Task: estimate the DFT-PBEsol result for SrGa2H2 (P-3m1).
Answer: ΔE_f -0.5 eV atom⁻¹

Task: estimate the DFT-HSE06 result for In2B2PSb3 (P3m1).
Answer: ΔE_f 0.2 eV atom⁻¹

Q: What does PET-MAD-S 1.6 (machine-learned potential) give for trigonal Al3InN2As2 (P3m1, no. 156)?
A: The ΔE_f is -0.5 eV atom⁻¹.

Q: What does DFT-r2SCAN give for tetragonal AlScPAs (P-4m2, no. 115)?
A: The ΔE_f is -0.8 eV atom⁻¹.